Computed values

MoN [Pnma, No. 62], vacancy-mediated migration of chromium, on the Mo site, paired with a V_Mo, axes b < c < a
functional: optB86b-vdW on r²SCAN geometries
μ(Cr) at the transition state: 0.52 Bohr magnetons